First-principles data

* Ir6Mo5Ta [Pmm2, no. 25]: r²SCAN mass density 16.75 g/cm³, average nearest-neighbor distance 2.716 Å, a 2.776 Å, length of lattice vector b 13.47 Å, c 4.812 Å, Mo–neighbour distance averaged over the 12 closest atoms 2.764 Å
* GaCdZnAgTe4 [Pm, no. 6]: GGA-PBEsol mass density 5.889 g/cm³, average nearest-neighbor distance 2.635 Å, a 7.224 Å, length of lattice vector b 4.394 Å, c 7.691 Å, conventional unit cell angle β 90.19 deg
* Pb3Sc2Ge [Pm, no. 6]: GGA-PBEsol mass density 9.298 g/cm³, average nearest-neighbor distance 3.014 Å, Ge–neighbour distance averaged over the 8 closest atoms 3.057 Å, Pb–neighbour distance averaged over the 8 closest atoms 3.113 Å
* IrRe3Ta4 [Pmmm, no. 47]: r²SCAN mass density 18.94 g/cm³, average nearest-neighbor distance 2.738 Å, a 3.237 Å, length of lattice vector b 4.475 Å, c 8.927 Å, Re–neighbour distance averaged over the 8 closest atoms 2.755 Å
* Pt12CrV3 [Im-3m, no. 229]: GGA-PBEsol mass density 18.29 g/cm³, average nearest-neighbor distance 2.721 Å, a 7.732 Å, V–neighbour distance averaged over the 12 closest atoms 2.729 Å, Cr–neighbour distance averaged over the 12 closest atoms 2.749 Å
* Pd3TiZr2GeSi2 [Imm2, no. 44]: r²SCAN mass density 6.870 g/cm³, average nearest-neighbor distance 2.560 Å, a 4.257 Å, length of lattice vector b 12.78 Å, c 6.028 Å, Ti–neighbour distance averaged over the 4 closest atoms 2.541 Å
* TlLa5S4 [I4/m, no. 87]: r²SCAN mass density 6.203 g/cm³, average nearest-neighbor distance 2.951 Å, a 9.552 Å, c 6.028 Å, S–neighbour distance averaged over the 6 closest atoms 3.000 Å
* Hg4Sr3ZnO8 [R-3m]: HSE mass density 7.063 g/cm³, average nearest-neighbor distance 2.067 Å, a 7.407 Å, c 18.68 Å, Zn–neighbour distance averaged over the 6 closest atoms 2.253 Å, Sr–neighbour distance averaged over the 6 closest atoms 2.500 Å
* Zr4CoRu3Si4 [P-1]: r²SCAN mass density 7.344 g/cm³, average nearest-neighbor distance 2.478 Å, a 5.240 Å, length of lattice vector b 6.489 Å, c 6.513 Å, Co–neighbour distance averaged over the 6 closest atoms 2.471 Å
* NiAl4 [C2/m, no. 12]: GGA-PBEsol mass density 3.617 g/cm³, average nearest-neighbor distance 2.432 Å, Ni–neighbour distance averaged over the 8 closest atoms 2.433 Å
* CoPt3Cu8Al2 [Pm]: GGA-PBEsol mass density 11.24 g/cm³, average nearest-neighbor distance 2.524 Å, a 4.624 Å, length of lattice vector b 2.681 Å, c 14.46 Å, conventional unit cell angle β 96.23 deg
* Mg3CdIr4Rh4Al4 [P-43m]: r²SCAN mass density 10.82 g/cm³, average nearest-neighbor distance 2.622 Å, a 6.093 Å, Mg–neighbour distance averaged over the 8 closest atoms 2.628 Å, Cd–neighbour distance averaged over the 8 closest atoms 2.671 Å
* MoTi3S4Se2Te2 [Cm, no. 8]: r2SCAN+D3(BJ) mass density 4.960 g/cm³, average nearest-neighbor distance 2.476 Å, a 11.91 Å, length of lattice vector b 6.782 Å, c 7.525 Å, conventional unit cell angle β 120.7 deg
* FeGaBa4Se2 [Pm, no. 6]: r²SCAN mass density 4.638 g/cm³, average nearest-neighbor distance 3.081 Å, Ga–neighbour distance averaged over the 2 closest atoms 2.492 Å, Fe–neighbour distance averaged over the 2 closest atoms 2.492 Å
* MnCu5Ge2 [Amm2]: r²SCAN (remark: not the ground state) mass density 8.395 g/cm³, average nearest-neighbor distance 2.590 Å, a 4.198 Å, length of lattice vector b 5.278 Å, c 9.248 Å, Mn–neighbour distance averaged over the 12 closest atoms 2.631 Å
* ZrHf5O2 [C2, no. 5]: r²SCAN mass density 12.29 g/cm³, average nearest-neighbor distance 2.236 Å, a 9.679 Å, length of lattice vector b 5.560 Å, c 6.024 Å, conventional unit cell angle β 122.1 deg